DFT results

oxygen difluoride(111) surface (No. 41)
functional: r2SCAN
surface energy: 0.03 J m-2

Y2NiGeO6(11-2) surface (No. 14)
functional: r2SCAN+U
surface energy: 1.45 J m-2

BiMgZnAlTe2(10-12) surface (No. 156)
functional: r2SCAN+rVV10
surface energy: 0.60 J m-2

Cs2TlP7(13-1) surface (No. 8)
functional: r2SCAN+rVV10
surface energy: 0.27 J m-2